a film of Sb3Si on a-ZrO2 was studied in r2SCAN (remark: a learned potential made the glass), where its work function of the separated electrode equals 4.45 eV and its unrelaxed work of separation equals 0.441 J m-2.
Within r2SCAN, a film of RuV on a-ZrO2 (remark: a learned potential made the glass) is found to have a work function of the separated electrode of 4.06 eV and an unrelaxed work of separation of 2.92 J m-2.